DFT results

formula & symmetry & theory & result \\
\hline
orthorhombic Bi(SH)S & Pnma, No. 62 & r2SCAN+rVV10 & electrons per atom (filled shells, Bi 6s) 1.9; band centre from the valence band top (filled shells, Bi 6s) -9.67 eV; electrons per atom (filled shells, Bi 6p) 2.2; electrons per atom (filled shells, H 1s) 0.5; band centre from the valence band top (filled shells, H 1s) -4.96 eV; electrons per atom (filled shells, S 3p) 4.6 \\
orthorhombic Ta$_2$RhPt & Cmmm, No. 65 & r²SCAN & electrons per atom (filled shells, Ta 5d) 4.0; band centre from the Fermi level (filled shells, Ta 5d) -2.65 eV; electrons per atom (filled shells, Rh 4d) 8.2; band centre from the Fermi level (filled shells, Rh 4d) -3.00 eV; electrons per atom (filled shells, Pt 5d) 8.8; band centre from the Fermi level (filled shells, Pt 5d) -4.46 eV \\
MgPdCm2O6 & P21/c & r²SCAN & electrons per atom (filled shells, O 2p) 4.9; band centre from the valence band top (filled shells, O 2p) -2.75 eV \\
ErRe2 & P63/mmc & r²SCAN & electrons per atom (filled shells, Er 5d) 2.2; band centre from the Fermi level (filled shells, Er 5d) -2.39 eV; electrons per atom (filled shells, Re 5d) 5.9; band centre from the Fermi level (filled shells, Re 5d) -2.82 eV \\
monoclinic KFeGaF$_6$ & C2/c, No. 15 & r2SCAN+U & electrons per atom (filled shells, K 3p) 6.0; band centre from the valence band top (filled shells, K 3p) -12.41 eV; electrons per atom (filled shells, Fe 3d) 6.1; band centre from the valence band top (filled shells, Fe 3d) -3.29 eV; electrons per atom (filled shells, Ga 4s) 0.4; band centre from the valence band top (filled shells, Ga 4s) -8.24 eV \\
orthorhombic TiPdSi & Pnma, No. 62 & r²SCAN & electrons per atom (filled shells, Ti 3d) 2.9; band centre from the Fermi level (filled shells, Ti 3d) -1.79 eV; electrons per atom (filled shells, Pd 4d) 9.2; band centre from the Fermi level (filled shells, Pd 4d) -4.29 eV; electrons per atom (filled shells, Si 3p) 3.1; band centre from the Fermi level (filled shells, Si 3p) -3.55 eV \\
orthorhombic YFeB$_2$ & Pnma, No. 62 & r²SCAN & electrons per atom (filled shells, Y 4d) 2.1; band centre from the Fermi level (filled shells, Y 4d) -2.76 eV; electrons per atom (filled shells, Fe 3d) 6.7; band centre from the Fermi level (filled shells, Fe 3d) -2.34 eV; electrons per atom (filled shells, B 2p) 2.6; band centre from the Fermi level (filled shells, B 2p) -3.79 eV \\
tetragonal CaCu$_2$F$_6$ & I4/mmm, No. 139 & r2SCAN+U & electrons per atom (filled shells, Cu 3d) 9.1; band centre from the valence band top (filled shells, Cu 3d) -2.96 eV; electrons per atom (filled shells, F 2p) 5.7; band centre from the valence band top (filled shells, F 2p) -2.83 eV \\
La3Co2In3 & P-62m & r²SCAN & electrons per atom (filled shells, La 5d) 2.3; band centre from the Fermi level (filled shells, La 5d) -1.89 eV; electrons per atom (filled shells, La 4f) 0.2; band centre from the Fermi level (filled shells, La 4f) -1.16 eV; electrons per atom (filled shells, Co 3d) 7.7; band centre from the Fermi level (filled shells, Co 3d) -2.11 eV \\
cubic GaPuF$_6$ & Fm$\bar{3}$m, No. 225 & r2SCAN+U & electrons per atom (filled shells, Ga 4s) 0.4; band centre from the valence band top (filled shells, Ga 4s) -8.78 eV; electrons per atom (filled shells, Ga 4p) 0.5; band centre from the valence band top (filled shells, Ga 4p) -6.86 eV; electrons per atom (filled shells, Pu 6d) 0.8; band centre from the valence band top (filled shells, Pu 6d) -5.64 eV \\
orthorhombic ScAg$_5$Zn$_6$ & Immm, No. 71 & r²SCAN & electrons per atom (filled shells, Sc 3d) 2.3; band centre from the Fermi level (filled shells, Sc 3d) -1.91 eV; electrons per atom (filled shells, Ag 4d) 9.8; band centre from the Fermi level (filled shells, Ag 4d) -5.45 eV; electrons per atom (filled shells, Zn 3d) 10; band centre from the Fermi level (filled shells, Zn 3d) -7.77 eV \\
rhombohedral SrCa$_2$Pt$_9$ & R$\bar{3}$m, No. 166 & r²SCAN & electrons per atom (filled shells, Pt 5d) 9.1; band centre from the Fermi level (filled shells, Pt 5d) -3.24 eV \\